DFT results

[AM05] tetragonal strontium tin oxide in I4/mcm: enthalpy of formation = -2.32 eV per atom
[HSE06 hybrid DFT] IrBiS in P213, -3.6% uniaxial strain along [001], other dimensions held: conduction-band effective mass = 1.05 m_e
[TM] orthorhombic Ga2Ru3B2 in Cmmm, on the lattice of Ru3Al2B2: density of states within about 0.2 eV of the Fermi energy = 0.465 states/eV per atom
[HSE06 hybrid DFT] Hg3Be5S7Se in P3m1, +2.4% biaxial strain in the (10-10) plane, other dimensions held: calculated direct gap Eg,dir = 1.149 eV, E(ε) − E(0) = 12.43 meV per atom, ⟨σ∥⟩ (tension positive) = 4.234 GPa
[r2SCAN+D3(BJ)-ATM] monoclinic C8H4Cl2N2 in C2/c, at 4 GPa: calculated direct gap Eg,dir = 2.513 eV
[DFT (PBEsol)] tetragonal Co2PtSc in P4/mmm, spins up-up-down-down: total magnetic moment per atom = 0.00 μ_B/atom
[HSE06 hybrid DFT] tetragonal AlCu2Hf2SiAs2 in P-4m2: enthalpy of formation = -0.59 eV per atom
[r2SCAN meta-GGA] tetragonal MgAuPd2 in P42/mmc, +1.5% uniaxial strain along [110]: average transverse strain = -0.475 %